Simulation summary

formula  space group  system  method  lattice parameter a [Å]  lattice parameter c [Å]  average bond length at the dopant site (6 nearest neighbors) [Å]  change in average atomic volume [%]
Ta2TiC3  P-3m1  B substituting for C (next to 6 Ta), 1 in 12  DFT-PBEsol  3.118  7.619  2.238  0.708